crystal  space group  functional  C_abs/V of a small sphere in water (400–700 nm) [μm²/μm³]  C_abs/V of a small sphere in water (700–1350 nm) [μm²/μm³]
VRhSb  F-43m  r2SCAN  9.4  5.4